Calculated properties

* BaPt₄Ge₄ (I4/m, no. 87): DFT-r2SCAN formation energy -0.7 eV/atom
* Y₆BiAs₂S₃ (C2/m, no. 12): DFT-r2SCAN mean Bader basin volume (Y) 15.9 Å³, mean Bader basin volume (Bi) 39.1 Å³, mean Bader basin volume (As) 33.3 Å³, mean Bader basin volume (S) 29.1 Å³
* RbVO₂(SO₄)·3H₂O (P2₁, no. 4): r2SCAN shifted to the HSE06 gap onset of direct absorption at 1 per μm 4.75 eV, calculated onset above band gap 0.06 eV, onset of direct absorption at 10 per μm 4.97 eV, direct absorption at 589 nm 0.00 per μm, efficiency of an ideal solar cell 0.5 μm thick by direct absorption 0.0 %
* Y6As5S (C2/m): DFT-r2SCAN formation energy -1.9 eV/atom
* C26H34Br2N2 (P-1): r2SCAN+rVV10 bulk modulus 11 GPa
* HfNb6Cl18 (R-3): DFT-r2SCAN r2SCAN gap without the coupling 1.14 eV
* RhSbSe (Pca2₁, no. 29): DFT-r2SCAN electron mass (along a) 0.79 m_e, electron mass (along c) 0.93 m_e, electron mass (along b) 1.2 m_e
* KAg2PS4 (I-42m): DFT-r2SCAN electrons per atom (filled shells, K 3p) 6.0, band centre from the valence band top (filled shells, K 3p) -13.74 eV, electrons per atom (filled shells, Ag 4d) 9.9, band centre from the valence band top (filled shells, Ag 4d) -3.60 eV, electrons per atom (filled shells, P 3p) 2.8, electrons per atom (filled shells, S 3p) 4.8
* C₂₀H₁₄N₄ (P-1, no. 2): r2SCAN+rVV10 energy above hull 217 meV/atom, cohesive energy 5.38 eV/atom, density 1.42 g/cm³
* CaPt₃P (P4/nmm, no. 129): DFT-r2SCAN mean Bader basin volume (Ca) 12.4 Å³, mean Bader basin volume (Pt) 20.6 Å³, mean Bader basin volume (P) 13.8 Å³
* CaCo₃B₂ (P6/mmm, no. 191): DFT-r2SCAN plasma frequency 3.30 eV, rms Fermi velocity 4.14 ×10⁵ m/s, resistivity times mean free path 19.5 ×10⁻¹⁶ Ω m², lowest plasma frequency 3.07 eV, highest plasma frequency 3.72 eV, resistivity times mean free path along best axis 15.7 ×10⁻¹⁶ Ω m²
* Ce₂In₅Cl₁₂ (C2/m, no. 12): r2SCAN+U formation energy -1.7 eV/atom